{"compound": "Rb2KZrOF5", "space_group": "I4mm", "method": "optPBE-vdW", "ΔEf [eV per atom]": -3.32}
{"compound": "Ba2AuSb", "space_group": "P4/mmm", "method": "HISS+SOC", "calculated E_gap [eV]": 0.00}
{"compound": "MgZrN2", "space_group": "I41/amd", "system": "-3% (001) biaxial strain, out-of-plane dimension fixed", "method": "AM05", "ΔE vs. the undeformed cell [meV per atom]": 38.93, "mean in-plane stress σ∥ (positive = tensile) [GPa]": -19.69}
{"compound": "CaIn2Se4", "space_group": "I422", "method": "optB88-vdW", "direction-averaged hole mass mh (harmonic mean) [m0]": 0.602}
{"compound": "Au2Al2SeS3", "space_group": "P1", "method": "SevenNet-0 (machine-learned potential)", "transverse acoustic velocity vT in polycrystalline form [km s⁻¹]": 2.114, "Debye temperature from elastic wave velocities [K]": 258.8}
{"compound": "KICl2", "space_group": "R-3m", "system": "on the lattice of RbICl2", "method": "HSE06", "remark": "without LO-TO splitting", "maximum zone-center phonon frequency (no LO-TO splitting) [cm-1]": 267}
{"compound": "TaNb3As4P4", "space_group": "P1", "method": "r2SCAN", "D_calc [g/cm³]": 7.107, "mean nearest-neighbor separation [Å]": 2.548, "a-axis lattice constant [Å]": 4.844, "b-axis lattice constant [Å]": 6.689, "c [Å]": 7.043, "mean nearest-neighbour (NN) distance of niobium for a coordination number of 11 [Å]": 2.805}
{"compound": "PdAg7", "space_group": "Fm-3m", "method": "LDA+SOC", "near-Fermi-level density of states (DOS, window half-width ≈ 0.2 eV) [states/eV per atom]": 0.249}
{"compound": "CoPtSi4", "space_group": "R-3m", "method": "r2SCAN", "electrical resistivity at 300 K [uOhm cm]": 11.8}
{"compound": "GeNb3C3Sn", "space_group": "Pmm2", "method": "rVV10", "remark": "without LO-TO splitting", "maximum zone-center phonon frequency (no LO-TO splitting) [cm-1]": 628}
{"compound": "Se", "space_group": "C2/m", "method": "BEEF-vdW", "softest optical mode frequency at q = 0 (negative if unstable) [cm-1]": -53.04}
{"compound": "BaZnO2", "space_group": "Cmcm", "method": "r2SCAN", "a-axis lattice constant [Å]": 3.478, "b-axis lattice constant [Å]": 11.98, "c [Å]": 5.945, "D_calc [g/cm³]": 6.291, "mean nearest-neighbor separation [Å]": 2.172}
{"compound": "Fe3CoMn2", "space_group": "P4/mmm", "system": "P = 10 GPa", "method": "MEAM (force field)", "softest optical mode frequency at q = 0 (negative if unstable) [cm-1]": 81.57}
{"compound": "ScNiPdIn", "space_group": "F-43m", "method": "r2SCAN", "softest optical mode frequency at q = 0 (negative if unstable) [cm-1]": 103.2}
{"compound": "MnCo2Zn4", "space_group": "R-3m", "method": "PBEsol+SOC", "near-Fermi-level density of states (DOS, window half-width ≈ 0.2 eV) [states/eV per atom]": 0.555, "largest on-site spin moment [μB]": 3.109, "maximum absolute m_orb over all atomic sites [μB]": 0.020}
{"compound": "Nb6VPt", "space_group": "Pm-3", "method": "LAK", "ΔEf [eV per atom]": -0.26}